compound  space group  case  theory  remark  result
Ti2MoCu (110) surface  P4/mmm, #123  8.9 Å thick film  r2SCAN+SOC  -  work function 4.5 eV
Ta6Cr5Mn  Immm  (001) surface, 19.4 Å film  rMS-RPBEl  -  density of states within about 0.2 eV of the Fermi level 0.968 states/eV per atom
Zr3AlC2 MAX phase  P6_3/mmc, #194  O_{C}, 1 out of 12  HSE12s  -  density of states within about 0.4 eV of the Fermi level 0.237 states/eV per atom
Sc3PdNi2 (110) surface  P4/mmm, #123  9.0 Å thick film  HSE06  doubtful: it includes the strain energy of another functional's geometry  surface energy 1.3 J/m2
InTeS (001) surface  Cmcm, #63  14.2 Å thick film  HSE12s+SOC  -  density of states within about 0.2 eV of the Fermi level 0.266 states/eV per atom
layered LiMoO2 (10-10) surface  R-3m, #166  4.0 Å thick film  r2SCAN  -  work function 3.8 eV
Pt5NiP  P4/mmm, #123  Sb_{P}, 1 out of 4  vdW-DF3-opt1  not the ground state; doubtful  density of states within about 0.4 eV of the Fermi level 1.135 states/eV per atom
Ca3FeN3  Cmcm  (001) surface, 12.4 Å film  HSE06  doubtful: it includes the strain energy of another functional's geometry  surface energy 0.9 J/m2
Cd6S5O  R3  -  MACE-MPA-0 (machine-learned potential)  -  formation energy -0.7 eV/atom
Be2Zn2CdSSe4  Imm2, #44  -  r2SCAN  -  formation energy -0.9 eV/atom
BaAgF5  P-1, #2  Cl_{F} (site 2 of 5), 1 out of 20  r2SCAN  -  theoretical widest gap near the Fermi level 4.732 eV; theoretical gap between filled and empty levels 1.580 eV
ruthenium diboride  Pmmn, #59  Nb_{Ru}, 1 out of 8  r2SCAN  -  density of states within about 0.4 eV of the Fermi level 0.196 states/eV per atom
VNi14Ga  P4/mmm, #123  neutral v_{Ni} (site 5 of 5), vs. pure elements, 32 atoms/cell  r2SCAN  doubtful  formation energy 1.6 eV
Fe5Ag3PtNi  Pmm2, #25  -  PBEsol  -  density 10.62 g/cm³; mean distance to the nearest neighbour 2.541 Å; lattice constant a 2.651 Å; lattice constant b 3.790 Å; lattice constant c 13.33 Å; mean distance from Pt to its 12 nearest neighbours 2.655 Å
SrTaIr2Al (100) surface  I-4m2, #119  6.3 Å thick film  PBEsol  -  work function 3.9 eV
CoIr2Cu3Al3  Fmm2, #42  -  r2SCAN  -  density 10.45 g/cm³; mean distance to the nearest neighbour 2.479 Å; lattice constant a 4.166 Å; lattice constant b 12.51 Å; lattice constant c 8.716 Å; mean distance from Co to its 8 nearest neighbours 2.518 Å
TaBSe  R-3m  sheet, 1 layer  rev-vdW-DF2  -  density of states within about 0.2 eV of the Fermi level 0.202 states/eV per atom
Ca2MgSe3 (100) surface  Immm, #71  8.1 Å thick film  r2SCAN+D3(BJ)-ATM  -  ionization energy 4.8 eV
ZrSe2Br2  C2/m  S substituting for Br, 1 in 12  r2SCAN+D3(BJ)  -  net spin moment of the cell 1 μB; largest spin moment on one atom 0.196 μB
GaAl4PAs4  Cm  (010) surface, 8.0 Å film  PBEsol  -  electron affinity 4.3 eV
Ba2In (100) surface  Pnma, #62  15.7 Å thick film  r2SCAN  -  density of states within about 0.2 eV of the Fermi level 1.277 states/eV per atom
α-SnO  P4/nmm  sheet, 3 layers  r2SCAN+D3(BJ)  -  mean distance to the nearest neighbour 2.222 Å; height between the outermost atoms 12.01 Å; mean spacing of the layers 4.836 Å
HgBiAs  -  slab cut parallel to the (11-20) plane, thickness ~8 Å, Zn replacing the outermost Hg atoms  HSE06  -  theoretical smallest direct gap 0.707 eV
MgCd3O4  Pmmm, #47  -  SevenNet-0 (machine-learned potential)  -  volume 13 Å³/atom
vacancy-ordered double perovskite potassium hexachlorotitanate  Fm-3m, #225  neutral V_{Cl}, supercell of 36 atoms  r2SCAN  -  mean outward shift of the defect site's first shell of neighbours 0.211 Å; largest shift of a host atom 0.324 Å
Ti5Ga2N3  R-3m, #166  Sn_{Ti} (site 3 of 3), 20% Sn doping  r2SCAN  -  lattice constant a 3.022 Å; lattice constant c 51.26 Å; mean distance from the doped site to its 3 nearest neighbours 2.740 Å; change in volume per atom 10.74 %
MgHgTe2 (110) surface  I-42d, #122  11.4 Å thick film  HSE06  -  surface energy 0.2 J/m2
CaTi2O4  Cmcm  Cr substituting for Ca, 1 in 6  PBEsol  -  substitution energy 3.9 eV
TaMoS4  P1, #1  -  optB88-vdW  -  density of states within about 0.4 eV of the Fermi level 0.473 states/eV per atom
PbCd4Te5 (100) surface  Imm2, #44  9.2 Å thick film  HSE12  -  electron affinity 3.3 eV
TiNi3Si4  Pm, #6  neutral V_{Si} (site 2 of 4), vs. pure elements, 32 atoms/cell  r2SCAN+rVV10  -  formation energy 0.6 eV
Ag5AuSn4Sb4  P-1  -  PBEsol  doubtful: a label or description may not fit the structure that was computed  energy of mixing from Au3Sn2Sb2 and Ag3Sn2Sb2 in the C2/m structure 0.917 meV/atom